compound	symmetry	system	method	result
InF2	C2/c, No. 15	(100) face, a half layer of In termination above F, from the bulk band edges	HSE06	EA 3.28 eV
ScRhF6	R-3, No. 148	missing F atom	r2SCAN with HSE06 band edges	zero-phonon line (ZPL) for electron capture at q = +1 2.69 eV; Franck–Condon relaxation energy on electron trapping by the +1 charge state 1.26 eV; average phonon energy for electron capture in charge state +1 62 meV; lower bound on the HR factor for electron capture at charge +1 20.4; configuration-coordinate crossing-point barrier for electron capture by the +1 charge state 0.41 eV; luminescence band maximum for radiative capture of an electron by the defect with charge +1 1.43 eV